Formula & Theory & Remark & V_Ta formation energy [eV] & E^f_SIA (Ta) [eV] \\
\hline
Ta self-diffusion along the Σ3 (112)[1-10] symmetric tilt grain boundary in bcc Ta & GGA-PBEsol & the same calculation in r2SCAN missed its lab check & 2.75 & 4.06 \\